Simulation summary

We ran r²SCAN+rVV10 on a surface Si atom (bonded to O and 2 C, and to N of the adsorbate; 1.2 Å below the adsorbate-free surface's top heavy atom) beside reacted Sn(NMe2)4 (split into C4H12N2Sn (with no bond to the surface), C2H6N (on Si) and C3H9N (with CH3 from the slab, with no bond to the surface)) on α-cristobalite SiO2(101) with OSiMe3 and OH coverages of 2.4 and 2.4 nm⁻² (areal coverage of 0.61 per square nanometer) (remark: one of several forms of this termination; other products may be lower) and found that its bond length Si-O is 1.66 Å, its bond length Si-C is 1.85 Å and its bond length Si-N (to the adsorbate) is 1.73 Å.